DFT results

crystal & space group & system & functional & volume per atom [Å3/atom] \\
\hline
CaK2Si4 & P2_1/m & non-spin-polarized & r²SCAN & 28.0 \\
IrFeMn4 & Cmmm & - & r²SCAN & 13.4 \\
double perovskite CoCa2TeO6 & - & - & r2SCAN+U & 11.8 \\
ZrPCl & P6_3mc & - & GGA-PBE & 28.1 \\
SiCl & P-3m1 & - & r2SCAN+rVV10 & 25.1 \\
Ni7Mg2CaB2 & R-3m & - & r²SCAN & 12.1 \\
Tl3SI & C2/m & - & rev-vdW-DF2 & 34.0 \\
clinopyroxene MnSrGe2O6 & - & - & r2SCAN+U & 13.1 \\